First-principles data

* AuNaTe [F-43m, No. 216], no spin: r²SCAN+rVV10 formation energy -0.41 eV/atom
* Au<sub>3</sub>Y<sub>3</sub>Sb<sub>4</sub> [I-43d, No. 220]: r²SCAN+rVV10 theoretical band gap 0.78 eV
* Sb<sub>2</sub>TeSe<sub>2</sub> [R3m, No. 160]: r²SCAN+D4 exfoliation energy 17.4 meV/Å², depth of a free layer's highest filled level below the vacuum's 5.351 eV, net moment of a free layer 0 μB per nm², theoretical excess of a free layer's least direct gap over its band gap 0.17 eV, theoretical excess of a free layer's band gap over the crystal's 0.34 eV
* TiGeSi [Cmcm, No. 63]: r²SCAN mean energy of a set of vacancies 0.99 eV
* CaCTeO<sub>5</sub> [Pbca, No. 61]: r²SCAN+U, scaled to measurement energy of Mn²⁺'s emission from r2SCAN+U 2.24 eV
* CuNi<sub>15</sub>Si<sub>24</sub> [P3m1, No. 156]: r²SCAN shear modulus 73 GPa, Young's modulus 191 GPa
* alpha-Sr: r²SCAN+rVV10 elongation of the equilibrium shape 1, flatness of the equilibrium shape 1, mean surface energy of the equilibrium shape 0.381 J/m²
* InAg<sub>2</sub>BSe<sub>4</sub> [I-4, No. 82]: DD-RSH-CAM with spin-orbit coupling theoretical band gap 1.82 eV